Q: What does r2SCAN+rVV10 give for TlHgAs₃S₆ in P2₁/c?
A: The modulus of elasticity in shear is 12 GPa and the Young's modulus of elasticity is 30 GPa.

Task: estimate the HSE result for zircon-type ScAsO4 in I41/amd.
Answer: calculated band gap 6.0 eV

Q: What does GGA-PBEsol give for Cr3N in P6322?
A: The modulus of elasticity in shear is 153 GPa and the Young's modulus of elasticity is 390 GPa.

Task: estimate the HSE result for BaAuO2 in C2/m.
Answer: calculated direct band gap 2.98 eV